When gaseous VMe2 (name: dimethylvanadium) is calculated with CCSD(T)//ωB97X-D3(BJ) (remark: not checked against measurements), the adiabatic ionization energy (AIE) including structural rearrangement of the cation is 6.64 eV, the VEA is 0.48 eV, the adiabatic electron affinity (AEA) is 0.63 eV and the vertical detachment energy of the anion is 0.80 eV. We ran r2SCAN-D4//ωB97X-D3(BJ) on the prereactive complex in the gas-phase abstraction reaction of H atoms with TiBr$_4$ forming TiBr$_3$ and HBr (total electron spin 1/2) (remark: not checked against measurements) and found that its enthalpy change from the free reactants at 298 K is -2.3 kJ/mol. When electron-impact cracking of SiCl$_2$(CO) gas to SiCl$_2$⁺ + CO + 2e⁻ is calculated with CCSD(T)//ωB97X-D3(BJ) (remark: not checked against measurements), the thermochemical threshold at 0 K is 9.65 eV. When the gas-phase reaction SeH(OEt) → Se + EtOH is calculated with PBE0-D3(BJ) (remark: not checked against measurements; the products need a change of spin), the one-step enthalpic barrier at 298 K is 164.0 kJ/mol and the activation entropy ΔS‡ at T = 298 K and p = 1 bar for a single step is -4 J/(mol K). When thermal ALD of Ni2Si on Ni-terminated δ-Ni2Si(100) (axes b < a < c) from Ni(iPr-dad)2, then Si2Cl6, then H2 (doses: 10 Pa for 2 s then 100 Pa for 10 s then 100 Pa for 10 s, with 5 s purges, iPr-dad: 1,4-diisopropyl-1,4-diazabutadiene) is calculated with a mean-field microkinetic model on optB88-vdW//rev-vdW-DF2 (worse than guessing on published processes) (remark: this model missed its lab check; growth from the precursor alone may be false; the model has no sink for the precursor's carbon, so any that stays limits growth; some by-products' volatility is assumed), the ALD window lower temperature limit, 50–400 °C scan is 225 °C. When the O⁻ + Se channel in DEA to gaseous SeO is calculated with B2GP-PLYP-D3(BJ)//ωB97X-D3(BJ) (remark: not checked against measurements), the thermochemical threshold at 0 K is 2.97 eV. When a surface Mo atom (bonded to H and 10 Mo, and to C of the adsorbate; level with the adsorbate-free surface's top heavy atom; one of 3 alike) beside intact adsorbed (2,4-dimethylpentadienyl)(ethylcyclopentadienyl)ruthenium on clean (110) surface of molybdenum (adsorbed at an areal density of 0.89/nm²) is calculated with RPBE ΔSCF on r2SCAN+rVV10 geometries (remark: its lab check passed, but had no case like this; partly dissociated, with a bond stretched by over 18%), the Mo 3d5/2 XPS peak position on a Fermi-referenced binding-energy scale calibrated with one measured line is 227.67 eV and the Mo 3d5/2 binding energy shift relative to the substrate peak is -0.22 eV. We ran transition-state theory on rev-vdW-DF2//r2SCAN+rVV10 on the reaction HfCp(NMe2)3 → C11H22HfN3* + H* (by C-H scission; HfCp(NMe2)3 = (cyclopentadienyl)tris(dimethylamido)hafnium) at a full inhibitor layer of benzenethiol (bound by PhSH → C6H5* + S* + ½ H2; 1.9 per nm²) on bare ruthenium(0001) (10 Pa gas pressure, 1.57 nm² cell) (remark: not checked against measurements; a product has no bond to the surface, and might desorb; the inhibitors move aside, over an unknown barrier; with estimated vibrations) and found that its log10 of the back-reaction rate constant in s⁻¹ at 250 °C is 5.0. We ran r2SCAN with half a core hole on an O atom (neighbours Zn at 1.84 Å (which has 4 O), Zn at 1.97 Å (4 O), In at 2.05 Å (5 O)) in amorphous phase of In-Ga-Zn-O with 1:1:4 cation stoichiometry (quenched sample no. 3, free of defects, convolved with a 1 eV broadening function, energies calibrated on the observed peak of ZnO) (remark: not checked against measurements; a learned potential made the glass) and found that its absolute height of the 1st of 3 peaks in the oxygen K-edge absorption spectrum is 0.86 Mb, its O K-edge absorption cross section at the 2nd of 3 peaks is 0.81 Mb and its σ$_{abs}$ at the 3rd of 3 O K-edge peaks is 0.47 Mb. We ran LAK on r2SCAN geometries on an O atom (bonded to 1 In, 1 Ga and 1 Zn; 3.54 Å from the defect) at an O vacancy holding one H (charge -1; as H on metal; the missing O was bonded to 2 In and 1 Ga; nearest metals Ga at 1.6 Å, In at 1.9 Å, In at 2.3 Å, In at 3.2 Å and Zn at 3.3 Å) in amorphous phase of In-Ga-Zn-O with 1:2:1 cation stoichiometry (remark: such values missed their lab check; a learned potential made the glass; metals trap two of the electrons, and in HSE06 such forms are almost never as stable as charge +1) and found that its nuclear quadrupole coupling constant C_Q of ¹⁷O is 4.58 MHz. We ran PBE0-D3(BJ) on gaseous Li(dmamp) (dmamp: 1-dimethylamino-2-methyl-2-propoxo) and found that its Li-L bond length (L bound through O) is 1.688 Å, its Li-L bond length (L bound through N) is 2.018 Å, its intrinsic atomic orbital charge on the central Li is 0.87 e and its Bader charge of the central Li atom is 0.90 e. We ran r2SCAN meta-GGA on polar orthorhombic (Pca21) Hf0.5Zr0.5O2 ((111) film at +1% biaxial strain, one quasi-random Hf16Zr16O64 cell, uniform polarization reversal with oxygen crossing the cation planes, through Pbcm) (remark: the same calculation in r2SCAN+rVV10 missed its lab check; real films switch at far lower fields) and found that its theoretical intrinsic coercivity from the steepest slope of the polarization-reversal path, forward is 16.7 MV/cm and its intrinsic switching field from the maximum slope of the energy path, backward is 16.8 MV/cm. When a substrate-free HfO$_2$ film 6 cation layers thick, cut parallel to the (100) plane of the antipolar Pbca crystal (indexing cell 10.0 Å × 5.2 Å × 5.0 Å, O-to-NH substitution density of 1 per 26 Å² per side) is calculated with r2SCAN+rVV10 (remark: not checked against measurements), the avg. bond length (cation layer no. 1 from the surface, top/bottom avg.) is 2.093 Å, the avg. bond length (cation layer no. 2 from the surface, top/bottom avg.) is 2.107 Å and the avg. bond length (cation layer no. 3 from the surface, top/bottom avg.) is 2.131 Å. When an interstitial O atom beneath the CoSi$_2$(111) surface with Si termination (O areal density 2.0 nm⁻², energetically preferred site between 2.58 and 5.16 Å deep) is calculated with RPBE on rescaled rev-vdW-DF2 geometries (remark: the same calculation in rev-vdW-DF2 missed its lab check on pure metals; the thin clean slab is slightly more stable with its upper planes slid), the energy change on absorbing O from H$_2$O(g) and releasing H$_2$(g) (negative if energetically favourable) is 1.57 eV and the energy difference ΔE with respect to O at the surface adsorption site is 1.41 eV. We ran PBEsol ΔSCF on r2SCAN geometries on N on C's site next to a vacancy of C in 4H-SiC (P63mc) (4H polytype, charge +1, on the C site with 4 Si at 1.89 Å and the C site with 4 Si at 1.88 to 1.90 Å, atom: C with 4 Si at 1.88 to 1.97 Å, 2.9 Å from the defect) (remark: such values missed their lab check) and found that its carbon 1s core-electron binding energy minus its value at the same site in the defect-free lattice is 0.75 eV and its C 1s binding energy minus its site-averaged value in the defect-free lattice is 0.78 eV. We ran ωB97M-V/SMD//B3LYP-D4 with no outer waters on [VO(NH$_3$)(H$_2$O)$_4$]²⁺ in aqueous solution (doublet state, octahedral geometry) and found that its Wiberg bond order of the V–NH3 bond is 0.43, its Wiberg bond order between V and the oxo ligand is 2.17, its WBI_min(V–OH2) is 0.17 and its V–H₂O Wiberg bond order (highest value) is 0.34. When a neutral As atom on Si's site in chlorine-covered silicon (110) surface (periodic surface cell, 1.25 nm²) is calculated with rev-vdW-DF2//r2SCAN+rVV10 (remark: r2SCAN+rVV10 missed its lab check; includes the strain of a crowded layer), the segregation energy, 6th atomic layer → first (top) atomic layer (negative = favourable) is 0.25 eV, the segregation energy from the sixth atomic layer to the second atomic layer, negative if favourable is 0.03 eV, the total-energy difference E$_{3rd}$ layer − E$_{6th}$ layer is 0.04 eV, the segregation energy from the sixth to the fourth atomic layer, negative if favourable is 0.00 eV and the segregation energy from the sixth atomic layer to the top atomic layer, with that site's Cl gone to the gas as ½ Cl2 (negative if favourable) is 0.10 eV. We ran r2SCAN meta-GGA on an O atom (neighbours Ga at 1.91 Å (which has 3 O), Zn at 1.96 Å (4 O), Zn at 2.02 Å (4 O), Zn at 2.05 Å (4 O); 2.48 Å from the defect) at an O vacancy (charge 0; the missing O was bonded to 1 In, 1 Ga and 2 Zn; nearest metals Ga at 1.5 Å, In at 2.0 Å, Zn at 2.1 Å, Zn at 2.8 Å and Zn at 2.9 Å) in amorphous phase of In-Ga-Zn-O with 5:1:6 cation stoichiometry (remark: not checked against measurements; a learned potential made the glass; with the core hole its sign may differ) and found that its initial-state O 1s core-level shift (CLS) from the mean O binding energy in the defect-free film is 0.52 eV and its initial-state oxygen 1s core-electron binding energy minus that of the same atom without the defect is 0.73 eV. When the aqueous cleavage of the Si-Br bond of SiH(SiH3)2-Br (a cluster model of silicon after a halogen's etch) by F⁻ (3 further explicit waters, etchant at 1 mol/L, associative path) is calculated with ωB97M-V/SMD//B3LYP-D4 (remark: this method missed its lab check; rough, as its top isn't a saddle), the Gibbs free energy barrier at 25 °C (largest rise from the reactants or any preceding minimum) is 32.4 kJ/mol, the log10 of the per-bond transition state theory rate in s⁻¹ at 25 °C in 1 M etchant is 7.1 and the log10 of the dilute-limit bimolecular TST rate constant per bond in M⁻¹ s⁻¹ at 25 °C is 7.1. We ran LDA on r2SCAN+rVV10 geometries on a shorted MFM stack of RhAl(110)/o-Hf$_{0.5}$Zr$_{0.5}$O$_2$(001) (Pca21)/RhAl(110) (8 cation planes thick, ordered alloy, CsCl-type RhAl strained to fit the film, abrupt single-domain model, polarization counted from cubic fluorite, polarized from bottom to top, with one O vacancy in the outermost layer at the top interface, one per 79 Å², neutral cell) (remark: not checked against measurements) and found that its formation energy of a vacancy with respect to O$_2$ at 0 K, without correction is 4.40 eV. We ran HSE06 hybrid DFT on In-site Cr (Cr$_{In}$) in cubic indium sesquioxide (charge 0, spin 3/2, on the In site with 6 O at a mean 2.18 Å, about S6 symmetry, nucleus: O with 1 Cr at 2.05 Å and 3 In at 2.16 to 2.23 Å, 2.05 Å from the atom with the most spin, mean of 6 alike) and found that its oxygen-17 hyperfine interaction tensor eigenvalue closest to zero is 1.14 MHz, its ¹⁷O HFC principal value A$_{ii}$ (second largest in magnitude) is 1.48 MHz, its ¹⁷O principal hyperfine coupling constant (largest in magnitude) is 4.81 MHz and its core contribution to the ¹⁷O Fermi contact term is -0.73 MHz. When an O atom (bonded to 2 In and 1 Ga; 3.25 Å from the defect) at an O vacancy (charge +2; the missing O was bonded to 4 In; nearest metals In at 2.2 Å, In at 2.2 Å, In at 2.7 Å, In at 3.4 Å and In at 3.7 Å) in amorphous phase of In-Ga-Zn-O with 4:1:1 cation stoichiometry is calculated with LAK on r2SCAN geometries (remark: such values missed their lab check; a learned potential made the glass; includes a lasting rearrangement of the glass), the nuclear quadrupole coupling constant C_Q of ¹⁷O is 4.30 MHz. We ran harmonic transition-state theory on optB88-vdW//rev-vdW-DF2 on *CH$_3$CH$_2$CH$_2$ → *CH$_3$CH$_2$CH + *H on the Co/Si-terminated CoSi(100) facet (remark: the same calculation in rev-vdW-DF2 missed its lab check on barriers) and found that its lg(k$_{fwd}$/s⁻¹) at 200 °C is 7.8, its lg(k$_{fwd}$/s⁻¹) at 300 °C is 8.8, its lg(k$_{fwd}$/s⁻¹) at 400 °C is 9.5 and its log10 of the reverse rate constant in s⁻¹ at 300 °C, per site at unit coverages is 12.1. When F on O's site next to interstitial H in α-quartz SiO2 (P3221) (charge -1, spin 1/2, about C1 symmetry, nucleus: O with 2 Si at 1.59 to 1.71 Å, 3.02 Å from the atom with the most spin) is calculated with HSE06 hybrid DFT (remark: this charge is never the stable one), the ¹⁷O isotropic hyperfine coupling constant is -10.2 MHz, the anisotropic ¹⁷O hyperfine coupling constant b (A∥ = a + 2b) is -3.24 MHz, the ¹⁷O NQCC is -5.63 MHz, the η$_Q$ is 0.21, the net spin within the atom's Voronoi cell is 0.028 electrons and the PAW-sphere s spin population of the atom is 0.001 electrons. When the reaction HCOO* → CO2* + H* on Cu(111) is calculated with optB88-vdW//rev-vdW-DF2 (remark: not checked against measurements), the reaction energy E$_{rxn}$, non-interacting separate adsorbates is 0.30 eV. We ran HSE06-D3(BJ) on r2SCAN+rVV10 geometries on one H2 molecule on free-standing monolayer 1H-MoS2 with one Mo vacancy (dissociated and chemisorbed) (remark: one such state, which may not be the lowest) and found that its calculated E$_{LUMO}$ − E$_{HOMO}$ at Γ (80 sheet atoms per periodic cell) is 0.74 eV. When Si-site Er (Er$_{Si}$) in alpha-trisilicon tetranitride (substitutional on Wyckoff site 6c, surrounded by 4 nitrogen atoms at a mean 1.74 Å, atoms taken from and returned to the pure elements) is calculated with rev-vdW-DF2 with HSE06 band edges (remark: not converged with the cell's size; the guest's 4f shell is frozen; not checked against measurements), the defect formation enthalpy with the Fermi energy at midgap is 1.48 eV and the stable charge state q at midgap E$_F$ is -1 e. When the Te–vacancy pair moving on the Si sublattice in elemental silicon (Si) (path: the lowest for long-range travel, charge 0) is calculated with r2SCAN meta-GGA (remark: a change of spin could lower the barrier), the migration barrier E$_m$ is 2.10 eV. We ran ωB97M(2)//PBE0-D3(BJ) on the gas-phase reaction AlH2(OEt) → AlH3 + MeCHO (remark: not checked against measurements) and found that its reaction enthalpy at 298 K is 198.0 kJ/mol. We ran PBEsol + Kubo-Greenwood on randomly distributed substitutional Cu on Ru sites in ruthenium monoaluminide (RuAl) (Pm-3m) (2.8 defects per 100 lattice sites, i.e. 6% of the Ru sublattice, static lattice, directionally averaged) (remark: not checked against measurements) and found that its residual electrical resistivity is 11.8 μΩ·cm and its residual electrical resistivity normalized by defect concentration is 4.2 μΩ cm per % of sites. We ran rev-vdW-DF2 on adsorbed Al(CH$_3$)Cl on Al/Ir-terminated IrAl(110) and found that its shortest Al–Ir bond length between adsorbate and surface is 2.57 Å, its shortest bond from adsorbate Al to surface Al is 2.84 Å, its shortest Cl–Al bond length between adsorbate and surface is 2.49 Å, its r(Al–C) within the adsorbate is 1.96 Å, its r(C–H) within the adsorbate is 1.10 Å and its r(Al–Cl) within the adsorbate is 2.28 Å. We ran a collision-limit estimate on ωB97M-V//PBE0-D3(BJ) on the gas-phase reaction [Mg(OiPr)2]2 → 2 Mg(OiPr)2 (remark: not checked against measurements) and found that its log₁₀ of the upper-bound high-pressure-limit rate coefficient in s⁻¹ at 200 °C is -11.3, its log₁₀ of the upper-bound high-pressure-limit rate coefficient in s⁻¹ at 300 °C is -5.6 and its log₁₀ of the upper-bound high-pressure-limit rate coefficient in s⁻¹ at 400 °C is -1.7.